First-principles data

crystal & space group & system & method & remark & indium-115 quadrupole coupling constant eQV_zz/h [MHz] & local spin population from Voronoi analysis [electrons] \\
\hline
bixbyite In2O3 & - & (Vac_In–Sn_In) defect complex, charge -1, spin 1/2, on the In site with 6 O at a mean 2.18 Å and the In site with 6 O at a mean 2.19 Å, about C1 symmetry, nucleus: In with 6 O at 2.16 to 2.20 Å, 2.2 Å from the atom with the most spin & DD-PBE0 on HSE06 geometries & this charge is never the stable one & 170 & -0.006 \\
InGaZnO4 & P2/m & Mn on Ga's site, Ga and Zn ordered in rows, charge 0, spin 2, about Cs symmetry, nucleus: In with 6 O at 2.15 to 2.27 Å, 3.66 Å from the atom with the most spin & r2SCAN on HSE06 geometries & - & 206 & 0.003 \\